Within ωB97M-V//r²SCAN+rVV10, the reaction La* + TiF4(g) → [1 Ti in La's place, with 1 F adsorbed]* + LaF3(g) at a top La atom (originally bonded to 6 O) on pristine (0001) facet of h-La2O3 (cell area 1.20 nm²) (remark: not checked against measurements) is found to have a reaction energy of the conversion of 0.30 eV.